First-principles data

crystal & symmetry & case & method & remark & result \\
\hline
rutile polymorph of TiO$_{2}$ & - & (001) film strained 50% of the way to the lattice of RuO2, space group P42/mnm, the ideal rutile cell's axes a ≤ b & DFT (PBEsol) & not checked against measurements & cell length a 4.530 Å; unit-cell dimension b 4.530 Å; lattice parameter c 2.966 Å; volume per f.u. 30.43 Å3 \\
ZnO (space group P6_3mc) doped with 8.8×10²⁰ cm⁻³ of F replacing 2.08% of the O atoms & - & periodic array of neutral dopants, at the undoped r2SCAN lattice, no spin-orbit coupling & LAK on r²SCAN geometries & the same calculation in HSE06 missed its lab check & E$_{F}$ relative to the VB edge 2.437 eV; blue shift of the absorption edge 1.091 eV; electron optical mass 0.442 m0; plasma energy E$_{p}$ without background dielectric screening 1.66 eV \\
a-In-Ga-O (cation ratio In:Ga = 1:1) & - & O atom (neighbours Ga at 1.87 Å (which has 4 O), In at 2.15 Å (6 O), In at 2.19 Å (6 O); 3.26 Å from the defect) at an O vacancy (charge +2; the missing O was bonded to 1 In and 2 Ga; nearest metals Ga at 1.8 Å, In at 2.3 Å, Ga at 2.7 Å, Ga at 2.8 Å and In at 3.2 Å), 1 eV broadening, energy scale calibrated to ZnO's measured peak & r²SCAN with half a core hole & such values missed their lab check; a learned potential made the glass; includes a lasting rearrangement of the glass & O K-edge absorption onset at a cross section of 0.25 Mb 531.34 eV; O K-edge XAS centroid (528–548 eV) 538.76 eV; photon energy of the 1st of 3 absorption maxima at the oxygen K edge 533.6 eV; O K-edge absorption peak energy (2nd of 3 peaks) 538.7 eV; position of the 3rd of 3 oxygen K-edge X-ray absorption peaks 547.1 eV \\
step in which adsorbed CH$_{3}$NC(CH$_{2}$)O and adsorbed O react to give adsorbed CH$_{3}$NC(CH)O and adsorbed OH on Ru(10-11) & - & - & rev-vdW-DF2 & this method missed its lab check & energy barrier measured from the isolated adsorbed reactants 1.41 eV \\
subsurface interstitial O under the Al-terminated γ-TiAl(110) surface & - & indices of the four-atom cell, the most weakly bound atom of an adsorbed layer of 4.4 O atoms/nm² (3 per cell), with the others left on the surface, most stable site up to 2.15 Å deep & rev-vdW-DF2 & - & maximum displacement of a substrate atom due to all O atoms in the supercell 0.27 Å; total host strain energy E$_{strain}$ from all O atoms in the cell 0.91 eV \\
the gas-phase dissociation GaHI2⁺ → GaHI + I⁺ & - & - & ωB97M-V//ωB97X-D3(BJ) & not checked against measurements & ΔE$_{diss}$(0 K) 4.00 eV \\
RuCp2 adsorbed on bare NiAl(110) & - & coverage 1.08 per nm², intact & r²SCAN+rVV10 & - & minimum non-bonding separation of adsorbate H from surface Ni 2.74 Å; largest adsorption-induced change in Ru-C bond length 0.017 Å \\
BaPb & Cmcm & axes c < a < b & RPBE + Boltzmann transport with electron-phonon scattering & the same calculation in r2SCAN missed its lab check & a-axis phonon-limited resistivity at 295 K 50.1 micro-ohm cm; ρ$_{ph}$ along the b axis at 295 K 166 micro-ohm cm; phonon-limited electrical resistivity along c at 295 K 32.3 micro-ohm cm; resistivity due to phonon scattering at T = 295 K (1/σ$_{avg}$, with σ averaged over directions) 52.7 micro-ohm cm; carrier mean free path of the electrons at 295 K, as the ρλ product over the electron-phonon resistivity 8.53 nm \\
gas-phase reaction Se(OtBu)2 → Se(OH)(OtBu) + Me2C=CH2 & - & - & r²SCAN-D4//PBE0-D3(BJ) & not checked against measurements & heat of reaction at 298 K (ΔH, negative if exothermic) 75.7 kJ/mol \\
gas-phase silylation Ir(MeCp)(chd) + SiH4 → Ir(SiH3)(chd) + MeCpH & - & MeCpH: 1-methylcyclopentadiene, chd: 1,3-cyclohexadiene & transition-state theory with Eckart tunneling on PBE0-D3(BJ)//ωB97X-D3(BJ) & not checked against measurements; in ωB97M-V at 300 °C it's limited by the products' separation, so only an upper bound; part of the path wasn't followed, so the barrier may be higher & log₁₀ of the rate coefficient in cm³ molecule⁻¹ s⁻¹ at 100 °C in the high-pressure limit -34.6; log₁₀ of the rate coefficient in cm³ molecule⁻¹ s⁻¹ at 200 °C in the high-pressure limit -28.6; log₁₀ of the rate coefficient in cm³ molecule⁻¹ s⁻¹ at 300 °C in the high-pressure limit -24.7; log₁₀ of the rate coefficient in cm³ molecule⁻¹ s⁻¹ at 400 °C in the high-pressure limit -22.0 \\
polar orthorhombic ZrO$_{2}$ (space group Pca2_1) with 6.25% of the cations replaced by Al and 3.12% of the anions replaced by F & - & stress-free, one quasi-random Zr30Al2O62F2 cell & r²SCAN+rVV10 & not checked against measurements & a-axis lattice parameter 5.278 Å; cell length b 5.042 Å; lattice constant c 5.072 Å \\
the gas-phase dissociation GeH3(OH)⁻ → GeH2(OH)⁻ + H & - & - & ωB97M-V//ωB97X-D3(BJ) & not checked against measurements; the ion is at best metastable & ΔE$_{diss}$(0 K) 1.04 eV \\
gas-phase ion-pair formation e⁻ + NEt2 → CH3CH2NCH2⁺ + CH3⁻ + e⁻ & - & parent molecule: diethylaminyl radical & CCSD(T)//ωB97X-D3(BJ) & not checked against measurements & thermochemical reaction threshold ΔE(0 K) 9.84 eV \\
gallium oxide (Ga$_{2}$O$_{3}$) & C2/m & β-gallia-type structure, axes b < c < a, β = 104°, in tension along [001], other stresses relaxed & HSE06 on r²SCAN geometries & on a coarse k-mesh that may miss the band edges & band gap at the r2SCAN maximum stress 3.90 eV \\
splitting of adsorbed CH$_{3}$C(CH$_{3}$)N into adsorbed CH$_{3}$C(CH$_{2}$)N and one hydrogen adatom on the silicon-terminated (10-11) plane of hexagonal MoSi$_{2}$ & - & - & harmonic transition-state theory on optB88-vdW//rev-vdW-DF2 & the same calculation in rev-vdW-DF2 missed its lab check on barriers & log₁₀ of the forward rate constant k$_{f}$ (s⁻¹) at 200 °C 0.9; log₁₀ of the forward rate constant k$_{f}$ (s⁻¹) at 300 °C 2.9; log₁₀ of the forward rate constant k$_{f}$ (s⁻¹) at 400 °C 4.2; log10 of the reverse reaction rate per site in s⁻¹ at unit coverages and 300 °C 3.9 \\
CH$_{3}$CH(CH$_{3}$)NC(CH$_{3}$)O(a) → CH$_{3}$CH(CH$_{2}$)NC(CH$_{3}$)O(a) + H(a) on the Co(0001) facet & - & - & rev-vdW-DF2 & not checked against measurements & reaction energy E$_{rxn}$, non-interacting separate adsorbates -0.04 eV \\
amorphous Al2O3 on amorphous SiO2 & - & Si atom (bonded to 3 O at 1.62 to 1.65 Å; 1.9 Å from the defect's centre; 6.4 Å into the amorphous SiO2 from the interface) at an O vacancy (charge +1; spin moment 1 μB; 5.9 Å into the amorphous SiO2 from the interface) in a stack & HSE06 hybrid DFT & one small model of the interface & ground-state intrinsic atomic orbital charge q$_{IAO}$ of Si 1.39 e \\
LaAuSb & P63/mmc & r2SCAN structure & LAK & without dispersion, so weakly bound layers or chains may lie too far apart; its Fermi surface is small, so slight doping could change this greatly & ⟨v$_{F}$⟩ 4.57 ×10⁵ m/s \\
the gas-phase reaction InBr2 → InBr + Br & - & - & a collision-limit estimate on ωB97M-V//PBE0-D3(BJ) & not checked against measurements & maximum possible log10 k∞ at 200 °C, k∞ in s⁻¹ 0.2; maximum possible log10 k∞ at 300 °C, k∞ in s⁻¹ 2.8; maximum possible log10 k∞ at 400 °C, k∞ in s⁻¹ 4.6 \\
gaseous TaF4(NH2) & - & name: amidotetrafluorotantalum & ωB97M-V//ωB97X-D3(BJ) & - & Ta(5d) character of the attached electron's orbital at the anion's equilibrium geometry 72 %; F(2p) character of the attached electron's orbital at the anion's equilibrium geometry 14 %; H(1s) character of the attached electron's orbital at the anion's equilibrium geometry 5 %; proportion of the added electron's orbital lying outside the occupied shells of the free atoms at the optimized anion geometry 8 %; root-mean-square orbital radius r$_{rms}$ of the excess electron (relaxed anion) 1.4 Å \\
zinc selenide (ZnSe) & F-43m & 90° Shockley partial, Burgers vector 1/6⟨112⟩, line along ⟨110⟩, glide plane (111), lowest core structure found, dipole array with cores 19 Å apart & dielectric-dependent r²SCAN hybrid on r²SCAN geometries & not checked against measurements; a split core, whose energy depends on the cell & total energy per unit length of dislocation line, E$_{core}$ + E$_{el}$ + E$_{SF}$, Se/Zn core average 0.524 eV/Å \\
surface reaction CH$_{2}$C_ads → CH$_{2}$_ads + C$_{ads}$ at the Al/Co-terminated (110) surface of CoAl & - & - & rev-vdW-DF2 & this method missed its lab check & transition-state energy relative to the adsorbed reactant 1.98 eV \\
Cu at the Σ11(332)[1-10] STGB in bcc Mo & - & substituting for Mo, 1.07 solute atoms per nm² & r2SCAN meta-GGA & - & shortest Cu-Mo contact 2.51 Å; q$_{Bader}$(Cu solute) -0.59 e; expansion normal to the boundary relative to the clean boundary -0.05 Å \\
freestanding Hf$_{0.5}$Zr$_{0.5}$O$_{2}$ membrane with (010) faces and 6 cation layers, derived from the monoclinic P21/c polymorph & - & Hf and Zr in alternate planes, with 2 HCl taken up on each face per 27 Å² cell & HSE06 on r²SCAN+rVV10 geometries & this method missed its lab check; sensitive to the arrangement of H; the k-mesh can miss a band edge & bulk-referenced ionization potential (average of the two surfaces) 9.22 eV \\